When P_S in Na₆MgS₄ [P6₃mc] (2b position, fractional coordinates 1/3, 2/3, 0.06) is calculated with r2SCAN with HSE06 band edges, the (−/0) charge transition level above the VBM is 1.88 eV and the (−/0) charge transition level below the CBM is 1.68 eV. When Hf_Ga in gallium(III) nitride (GaN) is calculated with HSE06 (remark: further charges may be stable), the (0/+) charge transition level below the CBM is 0.03 eV. When V_Sb in Al₂SbAs [I4̄2d] (in the growth regime where the defect forms most readily) is calculated with r2SCAN+rVV10 with HSE06 band edges (remark: further charges may be stable), the formation energy (EF = Eg/2) is 3.41 eV. When Er_Ba in BaAl₂Te₄ [P4/nbm] (in the growth regime where the defect forms most readily) is calculated with r2SCAN+rVV10 with HSE06 band edges, the defect formation energy of the +1 charge state for EF at the valence band edge is -0.48 eV and the defect formation energy of the 0 charge state for EF at the valence band edge is 1.72 eV. We ran HSE06 on a nearest-neighbor In_Hf–Ba_Hf pair in monoclinic hafnia (remark: the host may rearrange around Ba_Hf–In_Hf(0)) and found that its μ_spin(q = 0) is 1 μ_B. When the (100) surface of CsVO2(SeO3) [P21] (ending in O over O and Se, from the bulk band edges) is calculated with r2SCAN, the electron affinity χ is 3.58 eV. We ran r2SCAN on the (001) surface of Fe₇Co [Immm] (terminated by 2 Fe over FeCo) and found that its vacuum work function is 4.86 eV. We ran HSE06 on interstitial arsenic diffusion in corundum aluminum oxide (1- charge state) and found that its three-dimensional migration energy is 1.23 eV. We ran r2SCAN with HSE06 band edges on a copper antisite on the terbium site in Tb3CuSiSe7 [P63, hexagonal] (in the growth environment that most promotes this defect) (remark: further charges may be stable) and found that its defect formation energy of the -1 charge state for EF at the valence band edge is 2.12 eV and its defect formation energy of the -2 charge state for EF at the valence band edge is 3.16 eV. When a nearest-neighbor Ti_Al–C_N pair in aluminum nitride (AlN) is calculated with HSE06, the Eb for EF at midgap (positive if bound) is 1.22 eV, the Eb for EF at the CBM (positive if bound) is -0.57 eV and the Eb for neutral defects (positive if bound) is 3.10 eV. We ran r2SCAN on Sr₂Ru₃O₁₀ [P1̄] and found that its formation enthalpy is -1.68 eV/atom. We ran r2SCAN+rVV10 with HSE06 band edges on As_S in AsSF [P2₁/m] and found that its (−/0) charge transition level above the VBM is 2.13 eV and its (−/0) charge transition level below the CBM is 1.32 eV. When Zr vacancy in Hf7ZrO16 [P1] is calculated with r2SCAN with HSE06 band edges, the E_ZPL (electron capture, initial charge -3) is 4.06 eV, the relaxation energy E_rel (electron capture, initial charge -3) is 1.56 eV, the mean phonon energy Eph for capture of an electron by the -3 charge state is 55 meV, the lower bound to the Huang-Rhys S factor for electron capture at a centre in charge state -3 is 28.6, the classical energy barrier to non-radiative electron capture by the defect in charge state -3 is 1.00 eV and the luminescence band maximum for radiative capture of an electron by the defect with charge -3 is 2.50 eV. When Li_Mg in huanzalaite (magnesium tungsten oxide) is calculated with r2SCAN with HSE06 band edges (remark: further charges may be stable), the E_ZPL (electron capture, initial charge 0) is 3.79 eV, the relaxation energy E_rel (electron capture, initial charge 0) is 1.28 eV, the mean phonon energy Eph for capture of an electron by the 0 charge state is 56 meV, the lower bound to the Huang-Rhys S factor for electron capture at a centre in charge state 0 is 23.0, the classical energy barrier to non-radiative electron capture by the defect in charge state 0 is 1.22 eV and the luminescence band maximum for radiative capture of an electron by the defect with charge 0 is 2.50 eV. When the (001) surface of Y₂RuZn₄ [P4/nmm] (terminated by a half layer of Y over Y) is calculated with r2SCAN, the mean tensile surface stress (τ11 + τ22)/2 is 1.5 N/m. We ran PBE0 on N on O's site next to interstitial F in InGaZnO4 [P2/m] (an ordered alloy) (remark: N_O–F_i(+1) can rearrange into a lower defect; the host may rearrange around N_O–F_i(+1); N_O–F_i can rearrange into a lower defect; the host may rearrange around N_O(+2); F_i can rearrange into a lower defect) and found that its Eb for (N_O–Fᵢ)• from N_O•• + Fᵢ′ (positive if bound) is 2.36 eV.